First-principles data

Task: estimate the r2SCAN+rVV10 result for a Br atom (bonded to 3 Cu of the surface; one of 2 alike) of reacted GaBr3 (split into BrGa (on Cu) and 2 × Br (on Cu)) on bare Cu(111) (coverage 1.14 per nm²) (remark: other products may be lower).
Answer: min. Br-Cu bond length (to surface) 2.49 Å, longest Br–Cu(surf) bond length 2.51 Å and vertical position with respect to the top non-H surface atom prior to adsorption 2.1 Å